Computed values

DFT (PBEsol) gives a Ga_Sn center in SnSiGe2 in Pmn2_1 (on 1 of 8 sublattice sites) a unit-cell parameter a of 4.053 angstrom, a length of lattice vector b of 8.207 angstrom, a c of 5.826 angstrom, an average of the 4 shortest interatomic distances from the doping site of 2.458 angstrom and a per-atom volume change ΔV/V_0 of -1.533 %.
DFT (PBE) gives an Au_Mn center in Cu3Au-type MnPt3 (on 1 of 8 sublattice sites) a unit-cell parameter a of 3.936 angstrom, an average of the 12 shortest interatomic distances from the doping site of 2.829 angstrom and a per-atom volume change ΔV/V_0 of 0.769 %.
r2SCAN+rVV10 gives GeSb2Te4 in R3m a unit-cell parameter a of 4.247 angstrom and a c of 42.01 angstrom.
PBE+D3(BJ) gives an I_Te center in ZrTe2 in P-3m1 (25% I-doped, under +1% (0001) epitaxial strain) a unit-cell parameter a of 3.904 angstrom, a c of 6.682 angstrom, an average of the 3 shortest interatomic distances from the doping site of 2.966 angstrom and a per-atom volume change ΔV/V_0 of 2.524 %.
r2SCAN meta-GGA gives beta-Sn3N4 in P63/m a unit-cell parameter a of 8.857 angstrom, a c of 3.439 angstrom, a mass per unit volume of 5.859 g/cm³, a mean nearest-neighbour distance of 2.032 angstrom and a shortest interatomic contact of 2.028 angstrom. When Sn3N4 (γ, spinel, Fd-3m) is measured, the density is 7.42 g/cm³.
DFT (PBE) predicts that L1₁-ordered PtCu has a unit-cell parameter a of 2.735 angstrom, a c of 12.97 angstrom, a mass per unit volume of 15.34 g/cm³, a mean nearest-neighbour distance of 2.677 angstrom and a shortest interatomic contact of 2.677 angstrom. As measured, it has a = 2.7, c = 12.9 Å (L1_1 (rhombohedral, ordered)). As measured, PtCu (rhombohedral mineral, R-3m) has a density of 15.63 g/cm³ (calculated from X-ray cell).
DFT (PBE) gives a Mo_Ta center in LiNbO3-type LiTaO3 (on 1 of 8 sublattice sites) a unit-cell parameter a of 5.186 angstrom, a c of 13.91 angstrom, an average of the 6 shortest interatomic distances from the doping site of 1.980 angstrom and a per-atom volume change ΔV/V_0 of -0.403 %.
DFT (PBEsol) predicts that Pb3CdTe4 in R-3m has a unit-cell parameter a of 4.481 angstrom and a c of 43.71 angstrom.
r2SCAN meta-GGA predicts that geikielite (MgTiO3) has a unit-cell parameter a of 5.054 angstrom and a c of 13.87 angstrom. Experimentally, MgTiO3 (R-3) has a = 5.054, c = 13.898 Å (geikielite, ilmenite type, 299 K, X-ray diffraction).
r2SCAN+D3(BJ) predicts that a Bi_S center (site 1 of 3) in TaMoS3Se in P3m1 (on 1 of 12 sublattice sites) has a unit-cell parameter a of 3.252 angstrom, a c of 12.91 angstrom, an average of the 3 shortest interatomic distances from the doping site of 3.022 angstrom and a per-atom volume change ΔV/V_0 of 2.266 %.
DFT (PBE) predicts that rocksalt HfN has a unit-cell parameter a of 4.542 angstrom, a mass per unit volume of 13.65 g/cm³, a mean nearest-neighbour distance of 2.271 angstrom and a mean interatomic distance between nitrogen and its 6 nearest neighbouring atoms of 2.271 angstrom. Experiment gives it a = 4.518 Å (fcc) and a density of 14 g/cm³.
DFT (PBEsol) gives a Cr_Cd center in CdO in Fm-3m (25% Cr-doped) a unit-cell parameter a of 4.615 angstrom, an average of the 6 shortest interatomic distances from the doping site of 2.308 angstrom and a per-atom volume change ΔV/V_0 of -4.482 %.